First-principles data

LaCoAl<sub>5</sub> in P4/mmm / r2SCAN / ε<sub>2</sub> at 3 eV excluding the intraband (Drude) term: 20 / ε<sub>2</sub> at 5 eV excluding the intraband (Drude) term: 7.2
Rb<sub>3</sub>Pb<sub>2</sub>PuS<sub>6</sub> in C2/m / r2SCAN+rVV10 / magnetization M: 0.00 μB/atom
C<sub>16</sub>H<sub>22</sub>Fe<sub>3</sub>N<sub>2</sub>O<sub>20</sub>P<sub>4</sub> in P-1 / HSE06 / computed E<sub>gap</sub>: 1.30 eV
Ca<sub>4</sub>RhAg<sub>3</sub> in R-3m / r2SCAN / elastic modulus c<sub>11</sub>: 75.6 GPa / elastic modulus c<sub>12</sub>: 35.8 GPa / elastic modulus c<sub>13</sub>: 30.4 GPa / elastic modulus c<sub>33</sub>: 80.8 GPa / elastic modulus c<sub>44</sub>: 20.2 GPa / elastic modulus c<sub>14</sub>: -1.7 GPa